First-principles data

aqueous-phase scission of the yttrium–oxygen bond in Y(OH)$_2$(H$_2$O)-OY(OH)$_2$(H$_2$O) (a molecular model for Y$_2$O$_3$) by H$_2$O$_2$ (whose oxygen–oxygen bond stays intact) (3 further explicit waters, etchant at 1 mol/L, a path on which the metal first binds the new group) was studied in r2SCAN-D4/SMD//B3LYP-D4 (remark: this method missed its lab check; includes the metal's uptake of water; the metal may hold too few waters; forms with a further bridge, which can be much lower, were left out), where its complexation free energy at 25 °C (reactant complex minus separated reactants) equals -84.7 kJ mol⁻¹, its G$_{rel}$ of the 1st TS (forming Y–O bond, 25 °C, zero at separated reactants) equals -57.2 kJ mol⁻¹, its ΔG(separated reactants → intermediate) at 25 °C, with the bond still intact and a new ligand other than water on the metal equals -104.4 kJ mol⁻¹, its ΔG$_{TS2}$ relative to the free reactants (Y-O breaking, T = 25 °C) equals -66.5 kJ mol⁻¹ and its Gibbs free energy change from the separated reactants to the product complex at 25 °C equals -81.9 kJ mol⁻¹.
the aqueous cleavage of the Si-N bond of SiF3-N(CH3)2 (a cluster model of SiCN) by H3PO4 (3 further explicit waters, etchant at 1 mol/L, associative path) was studied in ωB97M-V/C-PCM//B3LYP-D4 (remark: this method missed its lab check), where its complexation free energy at 25 °C (reactant complex minus separated reactants) equals 30.2 kJ mol⁻¹, its first transition-state Gibbs energy referenced to infinitely separated reactants (silicon–oxygen bond formation and 4 hydrogen transfers, 25 °C) equals 36.1 kJ mol⁻¹, its free-energy difference at 25 °C (first intermediate, an adduct, minus separated reactants) equals -50.5 kJ mol⁻¹, its G$_{rel}$(TS2) at 25 °C (Si–O bond making, isolated reactants = 0) equals -21.4 kJ mol⁻¹, its second-intermediate free energy referenced to the free reactants (adduct, 25 °C) equals -62.8 kJ mol⁻¹ and its Int3 adduct free energy vs. free reactants (25 °C) equals -63.5 kJ mol⁻¹.
Within r2SCAN-D4/SMD//B3LYP-D4, the HO$_2$⁻(aq) oxidation of the Si–C bond of the SiC or SiCO cluster model Si(OH)$_2$F–CH$_2$SiH$_3$ (3 further explicit waters, etchant at 1 mol/L, multistep oxidation) (remark: this method missed its lab check) is found to have a complexation free energy at 25 °C (reactant complex minus separated reactants) of -22.7 kJ mol⁻¹, a G$_{rel}$ of the 1st TS (forming Si–O bond, 25 °C, zero at separated reactants) of 9.5 kJ mol⁻¹, a Gibbs free energy of the intermediate (adduct) relative to the separated reactants at 25 °C of -10.2 kJ mol⁻¹, a relative Gibbs free energy of transition state 2 vs. separated reactants, C–O bond forming, Si–C and O–O bonds breaking and H transfer, at 25 °C of 46.6 kJ mol⁻¹ and a Gibbs free energy change from the separated reactants to the product complex at 25 °C of -323.4 kJ mol⁻¹.
Within r2SCAN-D4/SMD//B3LYP-D4, the hydrolytic cleavage of Si(OSiH$_3$)(OH)$_2$-CH$_3$ (model cluster for low-k SiOCH) at its Si–C bond with the aid of NH$_3$ in aqueous medium (3 further explicit waters, etchant at 1 mol/L, associative path) (remark: this method missed its lab check) is found to have a complexation free energy at 25 °C (reactant complex minus separated reactants) of 9.1 kJ mol⁻¹, a G(TS1) − G(separated reactants) for Si–O bond formation with H transfer at 25 °C of 51.5 kJ mol⁻¹, a Gibbs free energy of the intermediate (adduct) relative to the separated reactants at 25 °C of 55.8 kJ mol⁻¹, a Gibbs energy of the Si–C cleavage/H-transfer transition state (TS2) at 25 °C measured from the reactants at infinite separation of 141.0 kJ mol⁻¹ and a Gibbs free energy change from the separated reactants to the product complex at 25 °C of -85.4 kJ mol⁻¹.